{"compound": "orthorhombic Cu₂SnSeS₂", "space_group": "No. 36", "system": "(100) facet", "method": "r2SCAN+rVV10", "surface energy [J/m²]": 0.5}